r²SCAN gives Mg$_{7}$Al$_{3}$ [No. 12] a volume-normalized absorption cross section of a small nanosphere in water (400–700 nm) of 5.1 μm²/μm³ and a volume-normalized absorption cross section of a small nanosphere in water (700–1350 nm) of 1.5 μm²/μm³. r²SCAN gives AgNiCo$_{4}$S$_{8}$ [No. 216] a mean Bader effective charge Q$_{B}$ of Ag of 0.46 e, a mean Bader effective charge Q$_{B}$ of Ni of 0.68 e, a mean Bader effective charge Q$_{B}$ of Co of 0.79 e and a mean Bader effective charge Q$_{B}$ of S of -0.54 e. r²SCAN predicts that Ca$_{2}$MgNi$_{4}$As$_{3}$ [No. 115] has a Bader volume averaged over Ca sites of 13.0 Å³, a Bader volume averaged over Mg sites of 6.1 Å³, a Bader volume averaged over Ni sites of 16.2 Å³ and a Bader volume averaged over As sites of 21.9 Å³. r²SCAN predicts that FeNi$_{2}$CuN [No. 123] has a mean Bader effective charge Q$_{B}$ of Fe of 0.79 e, a mean Bader effective charge Q$_{B}$ of Ni of 0.32 e, a mean Bader effective charge Q$_{B}$ of Cu of -0.08 e and a mean Bader effective charge Q$_{B}$ of N of -1.34 e.